Simulation summary

A pair made of a silicon-on-carbon antisite and substitutional arsenic on the silicon site in 4H-silicon carbide (4H polytype, charge 0, spin 1/2, on the hexagonal site of C and the quasi-cubic site of Si, about Cs symmetry, nucleus: C with 3 Si at 1.87 to 1.88 Å and 1 As at 1.97 Å, 1.97 Å from the atom with the most spin, mean of 2 alike) was studied in DD-PBE0 on HSE06 geometries (remark: this charge is never the stable one), where its A_iso(¹³C) equals 69.6 MHz, its anisotropic ¹³C HFC A_aniso (A∥ = A_iso + 2A_aniso) equals 9.16 MHz and its site spin magnetisation (Voronoi-cell integration) equals 0.109 electrons. Nickel at a substitutional site in diamond (carbon) (charge -1, spin 3/2, about Td symmetry, nucleus: C with 4 C at 1.50 to 1.55 Å, 2.56 Å from the atom with the most spin, mean of 12 alike) was studied in HSE06, where its A_iso(¹³C) equals -1.58 MHz, its anisotropic ¹³C HFC A_aniso (A∥ = A_iso + 2A_aniso) equals 0.85 MHz, its site spin magnetisation (Voronoi-cell integration) equals 0.009 electrons, its s-orbital spin population in the atom's PAW sphere equals -0.001 electrons and its local p-channel spin population (PAW-sphere projection) equals -0.003 electrons.